compound	symmetry	functional	remark	energy of mixing from Co2RhNi2Al5 and Co2RhAg2Al5 in the Amm2 structure [meV/atom]
Al$_{5}$AgNiRhCo$_{2}$	Amm2, no. 38	SCAN	doubtful: it includes the strain energy of another functional's geometry	5.376